DFT results

[DFT-PBEsol] Zr₂PtPd₃Si₄ (space group P-4m2, #115): C33 = 232.6 GPa, C44 = 50.13 GPa, Poisson's ratio from the Hill-averaged bulk and shear moduli = 0.369, longitudinal acoustic velocity (polycrystalline average) = 5.319 km s⁻¹, transverse sound velocity vt of the polycrystalline aggregate = 2.426 km s⁻¹, θD from elastic constants = 324.6 K
[DFT-PBEsol] ordered Hg₀.₅Zn₀.₅Se₀.₅Te₀.₅ (space group C2, #5), ordered P1 structure with 50% unlike-atom pairs: V/N = 28.1 Å3/atom